First-principles data

At the DFT-PBE level, CuTlF4 (R-3m) (remark: doubtful: it includes the strain energy of another functional's geometry) shows a ΔE_f of -1.49 eV/atom.
According to DFT-PBEsol, Pb2Ge3C5 (C2) (on the lattice of Pb2Si3C5) has a harmonic average of the effective mass of holes over crystal directions of 0.361 m0.
According to DFT-r2SCAN, NbVO5 (Pmn21) (-3% uniaxial strain along [010], other dimensions held) (remark: doubtful) has an energy relative to the unstrained structure of 7.441 meV per atom.
According to DFT-HSE06, Al6P2As3Sb (Cm) (+1.6% uniaxial strain along [001]) has a calculated electronic band gap of 2.08 eV.